Simulation summary

With DFT-PBEsol, we obtain for ordered Ti0.5Zr0.5O2 (space group #7) an E_form of -3.35 eV atom⁻¹. Experimentally, ZrTiO4 (Pbcn) has a formation enthalpy of -2024.1 kJ/mol (298 K). Calculations on Sc2InAlN4 (space group R-3m) with PET-OMat-S (machine-learned potential) yield an E_form of -1.14 eV atom⁻¹. With MACE-MPA-0 (machine-learned potential), we obtain for Si2Ge (space group #194) an E_form of 0.52 eV atom⁻¹. With DFT-PBEsol, we obtain for Ti4C3N (space group R-3m) an E_form of -1.21 eV atom⁻¹.